Ag2BaSiTeS2Se (Cm) | r2SCAN (remark: doubtful: the cell and its end members may not have kept one structure) | energy of mixing from BaAg2SiS3Se and BaAg2SiTe3Se in the Cm structure 17.91 meV/atom
BaAg2SiTe2SSe (Cm) | PBEsol (remark: doubtful: the cell and its end members may not have kept one structure) | energy of mixing from BaAg2SiS3Se and BaAg2SiTe3Se in the Cm structure 14.61 meV/atom